GW (G0W0 from PBEsol) gives SnGeSe₂ (No. 26) (under biaxial strain of -0.75% in the (001) plane) a calculated minimum vertical band gap of 1.132 eV. HSE06@PBE predicts that Zn₂PbGeO₆ (No. 146) (at the lattice parameters of Zn₂SnGeO₆) has a calculated minimum vertical band gap of 1.986 eV. HSE06@PBE gives InGaS₂ (No. 187) (uniaxial strain ∥ [0001]: -1.2%) a calculated minimum vertical band gap of 1.690 eV. Measurements on unstrained SnO2 (tetragonal, P42/mnm) find a band gap of 3.6 eV. HSE06@PBE predicts that SnO2 (I4/m) (+1.6% uniaxial strain along [001]) has a calculated minimum vertical band gap of 3.261 eV.